palladium dioxide (space group P-3m1, no. 164)
functional: r2SCAN
elastic shear modulus: 41 GPa
E-modulus: 101 GPa